WCoN₂ [P6₃/mmc]
functional: PBE
formation energy: -0.1 eV per atom

Cr₂ZrH₂ [I-4], spin-restricted
functional: PBE
formation energy: -0.1 eV per atom

TiNa₃Sb₂ [Ibam]
functional: r2SCAN
formation energy: -0.6 eV per atom

AlFe₄Mn₂S₈ [Amm2]
functional: r2SCAN
formation energy: -0.8 eV per atom

Mg3TeO6 [R3]
functional: PBE
formation energy: -2.1 eV per atom

BiAcBa₂O₆ [P2₁/c]
functional: r2SCAN
formation energy: -2.6 eV per atom

RbClF₄ [P4/mmm]
functional: r2SCAN+rVV10
formation energy: -1.6 eV per atom

BaGe2 [Cmmm]
functional: r2SCAN
formation energy: -0.5 eV per atom